Crystal; Case; Functional; Remark; Quadrupole coupling C_Q of ¹⁷O [MHz]; Field-gradient asymmetry η
low-density a-InGaZnO4 model with ρ = 5.24 g·cm⁻³; "O atom (bonded to 2 In and 1 Ga; 3.49 Å from the defect) at interstitial H (charge -1; as H on metal; nearest metals Zn at 1.7 Å, Zn at 1.8 Å, Ga at 3.3 Å, In at 3.5 Å and In at 3.6 Å)"; r²SCAN; "such values missed their lab check; a learned potential made the glass; usually not the lowest form at this charge; includes a lasting rearrangement of the glass"; 5.27; 0.26